According to EAM (force field), Ag (Fm$\bar{3}$m, No. 225) (-0.75% biaxial strain in the (111) plane) has a strain energy of 1.233 meV per atom and an average in-plane stress (σ$_{xx}$ + σ$_{yy}$)/2 (tensile > 0) of -1.570 GPa.

According to PET-OMat-S (machine-learned potential), AlWTiHf$_2$N$_5$ (Imm2, No. 44) (+1% uniaxial strain along [010]) has a strain energy of 1.500 meV per atom and a uniaxial normal stress (compression negative) of 4.525 GPa.